Simulation summary

A neutral Ti vacancy in TiTaNbC3 [P3m1] (24-atom cell, from the pure elements) was studied in PET-OMat-S (machine-learned potential), where its formation enthalpy equals 6.00 eV.